Simulation summary

crystal; space group; functional; remark; energy of mixing from HfN and TiN in the Fm-3m structure [meV/atom]
Hf2TiN3; Immm; optB88-vdW; doubtful: it includes the strain energy of another functional's geometry; 13.17